Computed values

Na2Cd3(P2O7)2 (No. 2)
functional: DFT-r2SCAN
mean Bader charge on sodium atoms: 0.90 e
mean Bader charge on cadmium atoms: 1.45 e
mean Bader charge on phosphorus atoms: 3.87 e
mean Bader charge on oxygen atoms: -1.54 e

Ag5Mn2F12 (No. 12)
functional: r²SCAN+U
mean Bader charge on silver atoms: 0.91 e
mean Bader charge on manganese atoms: 2.02 e
mean Bader charge on fluorine atoms: -0.71 e

NaEu3Ti4O12 (No. 6)
functional: DFT-r2SCAN
mean Bader charge on sodium atoms: 0.89 e
mean Bader charge on europium atoms: 1.82 e
mean Bader charge on titanium atoms: 2.32 e
mean Bader charge on oxygen atoms: -1.30 e

RhAuZn2 (No. 139)
functional: DFT-r2SCAN
mean Bader charge on rhodium atoms: -0.44 e
mean Bader charge on gold atoms: -0.65 e
mean Bader charge on zinc atoms: 0.55 e

CaIn2As2O7 (No. 155)
functional: DFT-r2SCAN
mean Bader charge on calcium atoms: 1.68 e
mean Bader charge on indium atoms: 1.90 e
mean Bader charge on arsenic atoms: 1.74 e
mean Bader charge on oxygen atoms: -1.28 e

C4H14ClErO9 (No. 15)
functional: r²SCAN+rVV10
mean Bader charge on erbium atoms: 2.33 e
mean Bader charge on hydrogen atoms: 0.47 e
mean Bader charge on carbon atoms: 0.85 e
mean Bader charge on oxygen atoms: -1.28 e
mean Bader charge on chlorine atoms: -0.74 e

KLiBaH4 (No. 63)
functional: DFT-r2SCAN
mean Bader charge on potassium atoms: 0.78 e
mean Bader charge on lithium atoms: 0.87 e
mean Bader charge on barium atoms: 1.40 e
mean Bader charge on hydrogen atoms: -0.76 e

CsCa2Br5 (Immm)
functional: r²SCAN+rVV10
mean Bader charge on cesium atoms: 0.85 e
mean Bader charge on calcium atoms: 1.58 e
mean Bader charge on bromine atoms: -0.80 e

C12H18Br2N2O2 (No. 2)
functional: r²SCAN+rVV10
mean Bader charge on carbon atoms: 0.21 e
mean Bader charge on hydrogen atoms: 0.23 e
mean Bader charge on oxygen atoms: -1.24 e
mean Bader charge on nitrogen atoms: -1.34 e
mean Bader charge on bromine atoms: -0.74 e

Sr3RuO6 (No. 14)
functional: DFT-r2SCAN
mean Bader charge on strontium atoms: 1.61 e
mean Bader charge on ruthenium atoms: 2.28 e
mean Bader charge on oxygen atoms: -1.18 e

C28H28CoN2O6 (No. 2)
functional: r²SCAN+rVV10
mean Bader charge on nitrogen atoms: -1.31 e
mean Bader charge on hydrogen atoms: 0.06 e
mean Bader charge on cobalt atoms: 1.48 e
mean Bader charge on carbon atoms: 0.25 e
mean Bader charge on oxygen atoms: -1.23 e

Cr2FeCo9 (No. 123)
functional: DFT-r2SCAN
mean Bader charge on chromium atoms: 0.75 e
mean Bader charge on iron atoms: 0.31 e
mean Bader charge on cobalt atoms: -0.20 e

CsCeMnO3 (Cmcm)
functional: r²SCAN+U
mean Bader charge on cesium atoms: 0.82 e
mean Bader charge on cerium atoms: 2.04 e
mean Bader charge on manganese atoms: 1.34 e
mean Bader charge on oxygen atoms: -1.40 e

Ni5Zn2GeB2 (No. 127)
functional: DFT-r2SCAN
mean Bader charge on nickel atoms: -0.11 e
mean Bader charge on zinc atoms: 0.56 e
mean Bader charge on germanium atoms: -0.04 e
mean Bader charge on boron atoms: -0.28 e

RbRa2BiO5 (No. 71)
functional: DFT-r2SCAN
mean Bader charge on rubidium atoms: 0.85 e
mean Bader charge on radium atoms: 1.58 e
mean Bader charge on bismuth atoms: 2.50 e
mean Bader charge on oxygen atoms: -1.30 e

Sc2SbS (No. 160)
functional: DFT-r2SCAN
mean Bader charge on scandium atoms: 1.57 e
mean Bader charge on antimony atoms: -1.49 e
mean Bader charge on sulfur atoms: -1.65 e